Calculated properties

With transition-state theory on rev-vdW-DF2//r2SCAN+rVV10, we obtain for H2 adsorbed on a full inhibitor layer of bis(dimethylamino)dimethylsilane (bound by SiMe2(NMe2)2 + H* → SiC4H12N* + C2H7N; 0.7 per nm²) on methylated amorphous SiO₂ as a model for SiOCH, with 2.8 Si–CH₃ nm⁻² and 1.4 OH nm⁻² (1.45 nm² supercell, gas pressure 10 Pa) (remark: r2SCAN+rVV10 missed its lab check on layers' densities and losses; one patch of a glass that a learned potential made; the slab may have a lower form) a log10(θ) at adsorption-desorption equilibrium for the intact molecule, 250 °C, reactions ignored of -7.6.
With transition-state theory on ωB97M-V//r2SCAN+rVV10, we obtain for aniline adsorbed on Cl/NH-terminated β-Si₃N₄(0001) (6.0 Cl nm⁻², 6.0 NH nm⁻²) (1.50 nm² supercell, gas pressure 10 Pa) (remark: not checked against measurements) a log10(θ) at adsorption-desorption equilibrium for the intact molecule, 250 °C, reactions ignored of -8.7.
Calculations on tetrakis(dimethylamido)hafnium adsorbed on a full inhibitor layer of trichloro(propyl)silane (bound by Si(nPr)Cl3 → SiC3H7* + 3 Cl*; 1.3 per nm²) on bare (110) face of tungsten (1.48 nm² supercell, gas pressure 10 Pa) with transition-state theory on rev-vdW-DF2//r2SCAN+rVV10 (remark: not checked against measurements; the inhibitors move aside, over an unknown barrier; with estimated vibrations) yield a log10(θ) at adsorption-desorption equilibrium for the intact molecule, 250 °C, reactions ignored of -7.7.
Calculations on AlCl3 adsorbed on bare (0001) face of ruthenium (1.01 nm² supercell, gas pressure 10 Pa) with transition-state theory on optB88-vdW//r2SCAN+rVV10 (remark: not checked against measurements) yield a log10(θ) at adsorption-desorption equilibrium for the intact molecule, 250 °C, reactions ignored of 0.0.
Calculations on bis(tert-butylimido)bis(dimethylamido)molybdenum adsorbed on a full inhibitor layer of acetylacetone (enol) (bound by Hacac + OH* → C5H7O2* + H2O; 3.6 per nm²) on amorphous Al₂O₃ with 7.2 OH/nm² (1.11 nm² supercell, gas pressure 10 Pa) with transition-state theory on ωB97M-V//r2SCAN+rVV10 (remark: not checked against measurements; crowded by its periodic images; one patch of a glass that a learned potential made; the slab has a lower form; with estimated vibrations) yield a log10(θ) at adsorption-desorption equilibrium for the intact molecule, 250 °C, reactions ignored of -7.9.
Calculations on diethyl disulfide adsorbed on bare (110) face of molybdenum (1.12 nm² supercell, gas pressure 10 Pa) with transition-state theory on rev-vdW-DF2//r2SCAN+rVV10 (remark: this method missed its lab check on desorption) yield a log10(θ) at adsorption-desorption equilibrium for the intact molecule, 250 °C, reactions ignored of 0.0.
Calculations on tricarbonyl(trimethylenemethane)ruthenium adsorbed on a full inhibitor layer of aniline (bound by aniline + OH* → C6H6N* + H2O; 4.2 per nm²), less one molecule per cell, on amorphous HfO₂ with 6.7 OH/nm² (1.19 nm² supercell, gas pressure 10 Pa) with transition-state theory on ωB97M-V//r2SCAN+rVV10 (remark: not checked against measurements; one patch of a glass that a learned potential made; with estimated vibrations) yield a log10(θ) at adsorption-desorption equilibrium for the intact molecule, 250 °C, reactions ignored of -7.8.
Calculations on bis(ethylcyclopentadienyl)ruthenium adsorbed on a full inhibitor layer of acetylacetone (enol) (bound by Hacac → C5H7O2* + ½ H2; 3.4 per nm²), less one molecule per cell, on bare TiN(100) (1.78 nm² cell, gas at 10 Pa) with transition-state theory on r2SCAN+rVV10 (remark: not checked against measurements; its electronic state is in doubt; with estimated vibrations) yield a log10(θ) at adsorption-desorption equilibrium for the intact molecule, 250 °C, reactions ignored of -9.1.